a-InGaZnO4 cooled at a rate of 3 × 10¹² K/s, O atom (bonded to 1 In and 3 Zn; 3.76 Å from the defect) at interstitial H (charge -1; as a hydroxyl; nearest metals Ga at 2.4 Å, Ga at 2.5 Å, Zn at 2.5 Å, Ga at 2.8 Å and In at 2.8 Å) by r²SCAN (remark: not checked against measurements; a learned potential made the glass; the structure isn't a minimum in HSE06; metals trap two of the electrons, and in HSE06 such forms are almost never as stable as charge +1; includes a lasting rearrangement of the glass; without the cell's charged background, about 0.2 eV higher per unit of positive charge; with the core hole its sign may differ) -> O 1s XPS binding energy shift (initial-state approximation) referenced to the mean of all O sites in the defect-free film -0.04 eV, O 1s binding energy shift without final-state effects, relative to the same atom in the absence of the defect -0.27 eV